Task: estimate the HSE result for a vacancy of As in zinc-blende AlAs in F-43m (net spin 0 μB at charge +1 and 1 μB at charge 0) (remark: one charge is never the lowest (negative U); the carrier changes its orbital on the way; such barriers missed their lab check, and real ones can be far lower).
Answer: Marcus barrier for conduction-band electron capture by the +1 charge state 0.01 eV and Marcus-theory energy barrier to hole capture, initial charge 0 0.31 eV

Task: estimate the r2SCAN+rVV10 + harmonic transition-state theory on rescaled r2SCAN geometries and vibrations result for Sᵢ migration in tetragonal IrO₂ in P4₂/mnm, No. 136 (in its stable configuration S displaces O and occupies its site, along [001], where diffusion is fastest) (remark: not checked against measurements; most of the impurity would be trapped at vacancies, so a measured diffusivity would be lower).
Answer: common logarithm of the diffusion constant in m² s⁻¹ at 100 °C -24.5, common logarithm of the diffusion constant in m² s⁻¹ at 400 °C -16.4, common logarithm of the diffusion constant in m² s⁻¹ at 800 °C -12.6, effective activation energy of diffusivity, −kB d(ln D)/d(1/T), at 400 °C 1.36 eV and log₁₀[D₀/(m² s⁻¹)] at 400 °C -6.2

Q: What does HSE give for C_O-Ga_Al in alpha-Al₂O₃ (charge +3, spin 1/2, about C1 symmetry, nucleus: Al with 5 O at 1.76 to 2.08 Å and 1 C at 2.16 Å, 2.16 Å from the atom with the most spin) (remark: the isotropic part lacks core polarization)?
A: The isotropic ²⁷Al HFCC is 29.7 MHz and the axial part b of the aluminum-27 hyperfine interaction (A∥ = A_iso + 2b) is 5.16 MHz.

Q: What does RPBE + harmonic transition-state theory on rescaled rev-vdW-DF2 geometries and vibrations give for inward diffusion of N at the Ru(10-11) surface (1.5 N atoms/nm², from its most stable site up to 2.15 Å deep to that 2.15 to 4.3 Å deep) (remark: the same calculation in rev-vdW-DF2 missed its lab check)?
A: The log₁₀(k/s⁻¹) at 200 °C is -5.7, the log₁₀(k/s⁻¹) at 300 °C is -2.4 and the log₁₀(k/s⁻¹) at 400 °C is -0.1.

Task: estimate the r2SCAN+rVV10 result for the etch step (*CH2)SiF3 + HCl(g) → *CH3 + SiClF3(g) (HCl breaking the last Si-C back bond) on hydroxylated (101) face of α-cristobalite (SiO₂) bearing 4.9 Q³ silanols per nm² (simulation box with 1.63 nm² in-plane area) (remark: charges from the smooth valence density).
Answer: net Bader charge on the C atom involved in the reaction at the transition state -1.41 e, net Bader charge on the Si atom involved in the reaction at the transition state 3.17 e, net Bader charge on the Cl atom involved in the reaction at the transition state -0.65 e and net Bader charge on the H atom involved in the reaction at the transition state 0.30 e

Q: What does rev-vdW-DF2 give for an ordered monolayer of the alkyne C20H38 (Ge-H* + R-C≡CH → Ge-CH=CHR*, R = octadecyl) on hydrogen-terminated germanium (111) surface with a single hydrogen atom on every outermost germanium atom (areal density 4.81 nm⁻², 2-molecule supercell) (remark: not checked against measurements)?
A: The ΔE_rxn per molecule (vs uncoated surface + gas, negative if favourable) is -3.47 eV and the area-normalized reaction energy with respect to the uncoated substrate and the vapor (negative values favorable) is -16.7 eV/nm².

Q: What does r2SCAN on r2SCAN+rVV10 geometries give for a C atom (in C5H5Mg; bonded to H, 2 C and Mg; one of 5 alike) of reacted MgCp2 (split into C5H5Mg (on Ir) and C5H5 (on Ir)) on bare Ir(111) surface (at a coverage of 0.98/nm²) (remark: other products may be lower; a charge-transfer final state, so the main line may lie higher)?
A: The Bader charge on C in the core-hole state, including the charge of the hole is -1.29 e and the Bader electrons gained by the adsorbate upon core-hole creation (overestimates the charge transfer) is 0.52.

Q: What does rev-vdW-DF2 on r2SCAN+rVV10 geometries give for a single He atom interacting with a perfect free-standing monolayer of 1H-MoSe₂ (remark: r2SCAN+rVV10 missed its lab check on the few such cases measured)?
A: The adsorption energy at the physisorption minimum (negative for binding) is -0.012 eV and the energy at the in-pore minimum relative to the free gas is 4.47 eV.